Calculated properties

| Formula | Symmetry | Case | Functional | Result |
|---|---|---|---|---|
| cubic ordered Sc0.75In0.25N | #221 | 1.5 GPa | PBEsol | atomic volume 11.4 Å3/atom |
| hexagonal Mg5Pd | #189 | - | HSE06 | electronic density of states near the Fermi level (within about 0.2 eV) 0.323 states/eV per atom |
| trigonal ordered TaW0.5Mo0.5P2 | #156 | - | PET-OMAD-S (machine-learned potential) | atomic volume 14.8 Å3/atom |
| tetragonal AgInSiTe4 | #82 | - | mBEEF | atomic volume 33.2 Å3/atom |
| orthorhombic SrAl2TeSe3 | #39 | - | PBEsol | average high-frequency dielectric constant 6.257; isotropically averaged refractive index n(λ → ∞) 2.502 |
| tetragonal YNi2Cu4 | #139 | - | HSE06 | electronic density of states near the Fermi level (within about 0.2 eV) 0.338 states/eV per atom |
| orthorhombic ordered GeZr0.5Ti0.5O4 | #35 | - | HSE06 | theoretical minimum vertical band gap 3.612 eV |
| monoclinic NiNb | #11 | - | BEEF-vdW | electronic density of states near the Fermi level (within about 0.2 eV) 1.148 states/eV per atom; ⟨vF⟩ 2.878 10⁵ m/s |